First-principles data

compound	theory	result
GaAs0.0625P0.3125Sb0.625/AlP on Al0.5625Ga0.4375As(110)	HSE06 with spin–orbit coupling	conduction band offset ΔEc (positive if lower in GaAs0.0625P0.3125Sb0.625) -0.158 eV; valence band offset ΔEv (positive if lower in AlP) 1.57 eV; theoretical band gap Eg of GaAs0.0625P0.3125Sb0.625 0.625 eV; theoretical band gap Eg of AlP 2.04 eV
Ga0.5625In0.4375As/Al0.5625In0.4375P heterojunction on a (001) In0.25Ga0.75As substrate	HSE06 with spin–orbit coupling	conduction band offset ΔEc (positive if lower in Ga0.5625In0.4375As) 0.470 eV; valence band offset ΔEv (positive if lower in Al0.5625In0.4375P) 0.757 eV; theoretical band gap Eg of Ga0.5625In0.4375As 0.747 eV; theoretical band gap Eg of Al0.5625In0.4375P 1.97 eV
Al0.0625Ga0.9375As0.4375Sb0.5625/In0.4375Ga0.5625As on InP(001)	HSE06 with spin–orbit coupling	conduction band offset ΔEc (positive if lower in Al0.0625Ga0.9375As0.4375Sb0.5625) -0.544 eV; valence band offset ΔEv (positive if lower in In0.4375Ga0.5625As) 0.394 eV; theoretical band gap Eg of Al0.0625Ga0.9375As0.4375Sb0.5625 0.777 eV; theoretical band gap Eg of In0.4375Ga0.5625As 0.627 eV
Ga0.5In0.5As/Ga0.5Al0.5As heterojunction on a (001) Ga0.5Al0.5As substrate	HSE06 with spin–orbit coupling	conduction band offset ΔEc (positive if lower in Ga0.5In0.5As) 0.720 eV; valence band offset ΔEv (positive if lower in Ga0.5Al0.5As) 0.466 eV; theoretical band gap Eg of Ga0.5In0.5As 0.769 eV; theoretical band gap Eg of Ga0.5Al0.5As 1.96 eV